First-principles data

formula, symmetry, case, method, result
SrAl, P6₃/mmc, -, r2SCAN+rVV10, E_form -0.23 eV atom⁻¹
Ba₄PtTi₂O₁₀, Cmce, "substitutional N on the O site, site 16g at 0.23 0.11 0.96", r2SCAN with HSE06 band edges, ε(+/0) − Ev 1.06 eV; Ec − ε(+/0) 2.64 eV; ε(0/-) − Ev 1.76 eV; Ec − ε(0/-) 1.95 eV